Calculated properties

- sapphire (Al$_2$O$_3$), F atom occupying an O lattice site paired with a C atom occupying an Al lattice site (F$_{O}$–C$_{Al}$): DFT-r2SCAN (remark: C_Al–F_O(-3) has rearranged away from the named sites; C_Al–F_O can rearrange into a lower defect) trap level E$_t$ − E$_v$ (0/3-) 4.58 eV